Calculations on an AgCuSn(110) slab (No. 216) (8.6 Å slab) with HSE06 (remark: doubtful) yield an average DOS within approximately ±0.2 eV of the Fermi level of 0.247 states/eV per atom.

With HSE06, we obtain for a slab cut parallel to the (110) plane of MgIr₄ (film thickness ~13 Å, {210}-oriented with respect to the parent cubic axes, Ru in place of the outermost Ir) an average DOS within approximately ±0.2 eV of the Fermi level of 0.668 states/eV per atom.

Calculations on a VNi₂Al₃(110) slab (No. 123) (7.8 Å slab) with rMS-RPBEl yield an average DOS within approximately ±0.2 eV of the Fermi level of 0.619 states/eV per atom.

Calculations on a HfTiMoCu(110) slab (No. 99) (4.6 Å slab) with HSE06 yield an average DOS within approximately ±0.2 eV of the Fermi level of 0.734 states/eV per atom.

Calculations on a TiRhCoZn(110) slab (No. 216) (4.2 Å slab) with OFR2 yield an average DOS within approximately ±0.2 eV of the Fermi level of 0.711 states/eV per atom.

Calculations on a (11-20) film of IrCo2Ni (about 8 Å thick, with Pt for the outermost Co) with HISS yield an average DOS within approximately ±0.2 eV of the Fermi level of 0.242 states/eV per atom, a spin polarization P close to the Fermi level of 11.81 % and a maximum atom-resolved spin moment of 2.349 μB.

Calculations on the (001) surface of MgLa3Al (Cmcm) (10.9 Å film) with HSE06 yield an average DOS within approximately ±0.2 eV of the Fermi level of 0.761 states/eV per atom.

With r2SCAN, we obtain for an Ir₃Ni(100) slab (No. 139) (7.5 Å slab) an average DOS within approximately ±0.2 eV of the Fermi level of 1.550 states/eV per atom.

With HSE06, we obtain for a slab cut parallel to the (0001) plane of MnIr₂Al₄ (about 13 Å thick, orientation given in the ordered crystal's axes, with gallium in place of the outermost aluminum) an average DOS within approximately ±0.2 eV of the Fermi level of 0.303 states/eV per atom, a spin polarization P close to the Fermi level of -41.32 % and a maximum atom-resolved spin moment of 3.892 μB.

With HSEsol, we obtain for a slab cut parallel to the (101) plane of Hf₃Zn₂In (~12 Å thick ({301} of the parent tetragonal lattice), outermost Zn replaced by Ag) an average DOS within approximately ±0.2 eV of the Fermi level of 0.738 states/eV per atom.

Calculations on the (111) surface of CuSn2 (Fm-3m) (14.8 Å film) with r2SCAN+SOC (remark: doubtful) yield an average DOS within approximately ±0.2 eV of the Fermi level of 0.446 states/eV per atom.

With vdW-DF-cx, we obtain for the (101) surface of Ir4Cu (I4/m) (6.4 Å film) an average DOS within approximately ±0.2 eV of the Fermi level of 1.183 states/eV per atom.

Calculations on a ZrIn₃(100) slab (No. 139) (8.4 Å slab) with HSE06 yield an average DOS within approximately ±0.2 eV of the Fermi level of 0.611 states/eV per atom.

Calculations on Ge4C (C2/m) with BEEF-vdW yield an average DOS within approximately ±0.2 eV of the Fermi level of 0.065 states/eV per atom.

With HSE06, we obtain for an IrRhZn₄Si₂(112̄0) slab (No. 187) (8.1 Å slab) an average DOS within approximately ±0.2 eV of the Fermi level of 0.199 states/eV per atom.

With HSE06, we obtain for the (100) surface of PdFeOTe (P4/nmm) (7.7 Å film) an average DOS within approximately ±0.2 eV of the Fermi level of 0.204 states/eV per atom, a spin polarization P close to the Fermi level of 30.04 % and a maximum atom-resolved spin moment of 3.647 μB.

Calculations on a slab cut parallel to the (110) plane of Y₅RuCu₄ (around 7 angstroms thick, outermost copper swapped out for palladium) with HSE06 yield an average DOS within approximately ±0.2 eV of the Fermi level of 0.574 states/eV per atom.

With PBEsol, we obtain for a slab cut parallel to the (101̄0) plane of MgLaCu₂ (around 8 angstroms thick, outermost copper swapped out for gold) an average DOS within approximately ±0.2 eV of the Fermi level of 0.667 states/eV per atom.

With LDA, we obtain for a MgYPd₂(110) slab (No. 123) (4.8 Å slab) an average DOS within approximately ±0.2 eV of the Fermi level of 0.522 states/eV per atom.

Calculations on a slab cut parallel to the (110) plane of Ir₂Co (film thickness ~9 Å, {100}-oriented with respect to the parent cubic axes, Fe in place of the outermost Co) with HSE06 yield an average DOS within approximately ±0.2 eV of the Fermi level of 0.651 states/eV per atom, a spin polarization P close to the Fermi level of 12.57 % and a maximum atom-resolved spin moment of 3.555 μB.

With BEEF-vdW, we obtain for Hf₅C₄N (No. 12) an average DOS within approximately ±0.2 eV of the Fermi level of 0.153 states/eV per atom.

With mBEEF, we obtain for MoVTe₄ (No. 8) an average DOS within approximately ±0.2 eV of the Fermi level of 0.422 states/eV per atom.

Calculations on VNi₃ (No. 59) with SOGGA yield an average DOS within approximately ±0.2 eV of the Fermi level of 0.827 states/eV per atom.

Calculations on a NbW₂Ge₂Si₄(110) slab (No. 107) (9.2 Å slab) with optB86b-vdW yield an average DOS within approximately ±0.2 eV of the Fermi level of 0.610 states/eV per atom.

Calculations on the (001) surface of Zr4Ag (I4/mmm) (10.6 Å film) with rev-vdW-DF2 yield an average DOS within approximately ±0.2 eV of the Fermi level of 1.129 states/eV per atom.

Calculations on the (110) surface of Ti2WAl (Fm-3m) (11.1 Å film) with PBEsol (remark: doubtful: the average over energy may be far from the value at the Fermi level itself, and can even change the other way) yield an average DOS within approximately ±0.2 eV of the Fermi level of 0.941 states/eV per atom.

Calculations on a Hf₂Au₂In(101) slab (No. 136) (10.2 Å slab) with HSE06 yield an average DOS within approximately ±0.2 eV of the Fermi level of 0.431 states/eV per atom.

With LDA, we obtain for the (100) surface of MoCr3Rh4 (I4/mmm) (3.7 Å film) (remark: not the ground state) an average DOS within approximately ±0.2 eV of the Fermi level of 1.729 states/eV per atom and a maximum atom-resolved spin moment of 2.713 μB.

With r2SCAN, we obtain for a PtPd₃Ni₄(100) slab (No. 139) (3.8 Å slab) an average DOS within approximately ±0.2 eV of the Fermi level of 0.883 states/eV per atom, a spin polarization P close to the Fermi level of -64.12 % and a maximum atom-resolved spin moment of 1.128 μB.

Calculations on a Ti₃Te(111) slab (No. 221) (9.4 Å slab) with HSE06 yield an average DOS within approximately ±0.2 eV of the Fermi level of 0.755 states/eV per atom.

With PBEsol+D3, we obtain for a Ge₃Se₄(110) slab (No. 12) (14.3 Å slab) an average DOS within approximately ±0.2 eV of the Fermi level of 0.257 states/eV per atom.

Calculations on BaZn₂AlGe (No. 107) with r2SCAN+SOC yield an average DOS within approximately ±0.2 eV of the Fermi level of 0.312 states/eV per atom.